Computed values

1. La$_{2}$CdPbO$_{4}$Br$_{2}$ (Amm2, #38): rSCAN (remark: doubtful: it includes the strain energy of another functional's geometry) ΔH$_{mix}$ relative to LaPbO$_{2}$Br (I4mm) and LaCdO$_{2}$Br (I4mm) -1.335 meV/atom